Calculated properties

Compound  Symmetry  Case  Functional  Work function φ [eV]
B₂Co₃Y  P6/mmm, No. 191  (10-10) face, outermost layer B, subsurface 2 Co  r²SCAN  5.34